WC gives the neutral B interstitial (B_i) in trigonal Y3GeTe2 (space group #164) (24-atom cell, from the pure elements) (remark: doubtful: it includes the strain energy of another functional's geometry) a formation energy of 2.49 eV.
DFT (LDA) predicts that the neutral Li interstitial (Li_i) in rhombohedral BiScBa2O6 (space group #148) (30-atom cell, from the pure elements) (remark: doubtful: it includes the strain energy of another functional's geometry) has a formation energy of -0.62 eV.
DFT (PBEsol) gives a neutral Sn vacancy in SnGe2N4 (space group Fd-3m) (28-atom cell, from the pure elements) a formation energy of 7.49 eV.
hybrid DFT (HSE06) predicts that a neutral H vacancy (VH) (site 2 of 3) in orthorhombic cesium octahydridotriborate (space group #63) (72-atom cell, from the pure elements) has a formation energy of 1.39 eV.
SevenNet-0 (machine-learned potential) predicts that a neutral Ca interstitial in RbCaVCl6 (space group P312) (27-atom cell, from the pure elements) has a formation energy of -3.52 eV.
rMS-RPBEl gives the neutral He interstitial (He_i) in rhombohedral Pt3IrSb8 (space group #148) (24-atom cell, from the pure elements) (remark: doubtful: it includes the strain energy of another functional's geometry) a formation energy of 2.30 eV.
r2SCAN+SOC predicts that a neutral N interstitial in Zr2Ta4C5Si (space group Pm) (24-atom cell, from the pure elements) has a formation energy of 0.24 eV.
vdW-DF2 predicts that the neutral Y self-interstitial (Y_i) in tetragonal Al2GaY (space group #123) (32-atom cell, from the pure elements) (remark: doubtful: it includes the strain energy of another functional's geometry) has a formation energy of 2.08 eV.